sodium strontium oxide Na2SrO2 (P-3m1); r2SCAN, of the electrons alone, at long wavelengths; refr. index: 1.761; birefringence magnitude: 0.023
calcium ferrite-type MgAl2O4; r2SCAN, of the electrons alone, at long wavelengths; refr. index: 1.757; birefringence magnitude: 0.011 [measured: MgAl2O4 (Fd-3m): refractive index = 1.72 (mean index)]
Gd1 O48 Sb1 Sn22 (Cmm2); PBEsol, on the structure from r2SCAN, of the electrons alone, at long wavelengths; refr. index: 2.162; birefringence magnitude: 0.078
Ge1 Mg2 O4 (P4122); HSE06, of the electrons alone, at long wavelengths; refr. index: 1.749; birefringence magnitude: 0.007 [measured: Ge1 Mg2 O4 (spinel, Fd-3m): refractive index = 1.768 (at 589 nm)]
lutetium tungsten nitride LuWN3 (C2/c); r2SCAN, of the electrons alone, at long wavelengths; refr. index: 2.571; birefringence magnitude: 0.140
Hf2TaO5N (P21/c); HSE06, of the electrons alone, at long wavelengths; refr. index: 2.248; birefringence magnitude: 0.107
lanthanum tungsten oxide La2WO6 (P212121); HSE06, of the electrons alone, at long wavelengths; refr. index: 2.024; birefringence magnitude: 0.027
B2 Hf2 O7 (Pnma); HSE06, of the electrons alone, at long wavelengths; refr. index: 1.930; birefringence magnitude: 0.039
hafnium zirconium oxide Hf2ZrO6 (P21/c); HSE06, of the electrons alone, at long wavelengths; refr. index: 2.085; birefringence magnitude: 0.076
aluminum hafnium oxide Al2HfO5 (Cmcm); HSEsol, of the electrons alone, at long wavelengths; refr. index: 1.800; birefringence magnitude: 0.065
PbPr6O4(PO4)4 (P-1); HSE06, of the electrons alone, at long wavelengths; refr. index: 1.840; birefringence magnitude: 0.032
Cu3 Ir8 Li4 Sb4 Sc3 Sn6 Zr7 (Cm); r2SCAN, of the electrons alone, at long wavelengths; refr. index: 4.242; birefringence magnitude: 0.026
strontium lanthanum oxide Sr2La2O5 (R-3m); r2SCAN, of the electrons alone, at long wavelengths; refr. index: 1.994; birefringence magnitude: 0.058
As1 La7 O48 Sb8 Ti8 (P3); HSE06, of the electrons alone, at long wavelengths; refr. index: 1.981; birefringence magnitude: 0.165
ScGa3O6 (R3); PBE0, of the electrons alone, at long wavelengths; refr. index: 1.979; birefringence magnitude: 0.038
strontium platinum tin oxide Sr7PtSn8O24 (P4mm); r2SCANh, of the electrons alone, at long wavelengths; refr. index: 1.966; birefringence magnitude: 0.037